First-principles data

When Sc<sub>2</sub>CoNi<sub>3</sub>Si<sub>4</sub> [P-4m2, #115] is calculated with r2SCAN, the formation energy per atom is -0.78 eV atom⁻¹. When ZrCuAs2 [P4/nmm] is calculated with r2SCAN, the formation energy per atom is -0.68 eV atom⁻¹. We ran r2SCAN on La5AgAl2 [I4/mcm] and found that its formation energy per atom is -0.25 eV atom⁻¹. We ran r2SCAN on CaSc<sub>3</sub>Au<sub>4</sub> [R-3m, #166] and found that its formation energy per atom is -0.82 eV atom⁻¹. We ran r2SCAN on LuAuPb [F-43m] and found that its formation energy per atom is -0.72 eV atom⁻¹. When SrCo<sub>2</sub>P<sub>2</sub>N [I4/mmm, #139] is calculated with r2SCAN, the formation energy per atom is -0.82 eV atom⁻¹. We ran r2SCAN on TiWN2 [P4/mmm] and found that its formation energy per atom is -0.90 eV atom⁻¹. When K3Tb2TmSe6 [C2/m] is calculated with r2SCAN+rVV10, the formation energy per atom is -2.06 eV atom⁻¹.